DFT results

crystal, space group, method, ΔE_mix vs. C2/m TaNO and C2/m NbNO [meV per atom]
TaNb3N4O4, Cm, PBEsol, 4.041